Ni substituting for Si at the Σ11 (113)[1-10] symmetric tilt grain boundary in fluorite CoSi2, solute coverage 1.07 atoms/nm² by RPBE (remark: not checked against measurements) → segregation energy from the same sort of site in bulk CoSi2 (negative if bound) (most stable site) -1.26 eV